{"compound": "amorphous Al52Si27Nb13Ta8 oxide", "method": "r2SCAN+rVV10", "remark": "a learned potential made the glass", "mass density ρ_m [g/cm^3]": 3.572, "Young modulus [GPa]": 100, "mean cationic coordination number ⟨CN⟩": 4.52, "average distance between bonded atoms [Å]": 1.789, "formation energy [eV atom⁻¹]": -3.04}
{"compound": "C30H40Si30 glass (density 1.996 g/cm³)", "method": "r2SCAN with HSE06's shift", "remark": "a learned potential made the glass; this method failed a lab check: refractive index", "refractive index at 633 nm": 2.176}
{"compound": "(Nb2O5)0.6(GeO2)0.4 glass", "method": "r2SCAN with HSE06's shift", "remark": "a learned potential made the glass", "theoretical Tauc band gap [eV]": 4.34, "refractive index at 633 nm": 1.984}
{"compound": "amorphous Si52Al48 oxynitride with 40% N", "method": "r2SCAN with HSE06's shift", "remark": "a learned potential made the glass", "theoretical Tauc band gap [eV]": 4.98, "refractive index at 633 nm": 1.784}
{"compound": "(Al2O3)0.595(La2O3)0.207(SiO2)0.198 glass", "method": "HSE06", "remark": "a learned potential made the glass", "theoretical gap with tail states [eV]": 5.27}
{"compound": "(Al2O3)0.231(SiO2)0.462(Y2O3)0.2(P2O5)0.108 glass", "method": "r2SCAN", "remark": "a learned potential made the glass", "static dielectric constant": 8.06}
{"compound": "amorphous Zn58Ga24Si18 oxide", "method": "r2SCAN", "remark": "a learned potential made the glass", "static dielectric constant": 10.6}
{"compound": "(Ta2O5)0.369(TiO2)0.298(GeO2)0.284(Nb2O5)0.05 glass", "method": "r2SCAN with HSE06's shift", "remark": "a learned potential made the glass", "theoretical Tauc band gap [eV]": 4.53, "refractive index at 633 nm": 2.041}
{"compound": "(La2O3)0.629(Al2O3)0.276(SiO2)0.095 glass", "method": "r2SCAN with HSE06's shift", "remark": "a learned potential made the glass", "theoretical Tauc band gap [eV]": 5.42, "refractive index at 633 nm": 1.952}
{"compound": "Ga12Sb50Te38 glass (at.%)", "method": "r2SCAN+rVV10", "remark": "a learned potential made the glass", "mass density ρ_m [g/cm^3]": 5.881, "Young modulus [GPa]": 28.4, "mean coordination number": 2.99, "average distance between bonded atoms [Å]": 2.829, "formation energy [eV atom⁻¹]": -0.0332}
{"compound": "amorphous Ta69Si31 oxide", "method": "r2SCAN+rVV10", "remark": "a learned potential made the glass", "mass density ρ_m [g/cm^3]": 5.957, "Young modulus [GPa]": 84.7, "mean cationic coordination number ⟨CN⟩": 5.09, "average distance between bonded atoms [Å]": 1.862, "formation energy [eV atom⁻¹]": -3.00}
{"compound": "(SiO2)0.754(Al2O3)0.093(ZrO2)0.153 glass", "method": "r2SCAN+rVV10", "remark": "a learned potential made the glass", "mass density ρ_m [g/cm^3]": 2.687, "Young modulus [GPa]": 75.9, "mean cationic coordination number ⟨CN⟩": 4.21, "average distance between bonded atoms [Å]": 1.720, "formation energy [eV atom⁻¹]": -3.07}
{"compound": "Co84Ta10W6 glass (at.%)", "method": "r2SCAN", "remark": "a learned potential made the glass", "mass density ρ_m [g/cm^3]": 10.99, "mean coordination number": 12.6, "average distance between bonded atoms [Å]": 2.569, "formation energy [eV atom⁻¹]": 0.122}
{"compound": "HfO0.898N0.735 glass", "method": "r2SCAN+rVV10", "remark": "a learned potential made the glass", "mass density ρ_m [g/cm^3]": 9.818, "Young modulus [GPa]": 161, "mean cationic coordination number ⟨CN⟩": 5.93, "average distance between bonded atoms [Å]": 2.131, "formation energy [eV atom⁻¹]": -2.77}
{"compound": "(Ta2O5)0.484(TiO2)0.413(La2O3)0.103 glass", "method": "r2SCAN+rVV10", "remark": "a learned potential made the glass", "mass density ρ_m [g/cm^3]": 6.668, "Young modulus [GPa]": 92.2, "mean cationic coordination number ⟨CN⟩": 5.89, "average distance between bonded atoms [Å]": 2.051, "formation energy [eV atom⁻¹]": -3.19}
{"compound": "Al29W28Si18P25 glass (at.%)", "method": "r2SCAN", "remark": "a learned potential made the glass", "mass density ρ_m [g/cm^3]": 7.466, "mean coordination number": 9.86, "average distance between bonded atoms [Å]": 2.716, "formation energy [eV atom⁻¹]": -0.0203}